{"compound": "C40 CrSi₂", "measured": "smallest direct gap = 0.67 eV (optical absorption)", "method": "PBE0-1/3", "calculated smallest direct gap [eV]": 2.986}